{"compound": "isolated K atom on defective free-standing ML 1T-HfSe₂ (one V_Se, upper Se sublayer)", "method": "rev-vdW-DF2 on r2SCAN+rVV10 geometries", "remark": "the same calculation in r2SCAN+rVV10 missed its lab check; a site away from the opening is lower", "E_bind at the most favourable binding site, free-atom reference, positive when bound [eV]": 2.19, "most favourable site energy, adatom on the perfect sheet taken as zero [eV]": 0.31}